Computed values

Q: What does r²SCAN give for S impurity at the bcc-Mo Σ19(116)[1-10] STGB (solute concentration at the boundary of 1 atom/0.61 nm²) (remark: not checked against measurements)?
A: The ΔE_seg,FS from substitutional bulk Mo, minimum-energy site on either fracture surface, negative if bound is -5.07 eV.